Computed values

- Li$_{2}$PdH$_{2}$ in I4/mmm, no. 139: r2SCAN atomic volume 9.8 A^3/atom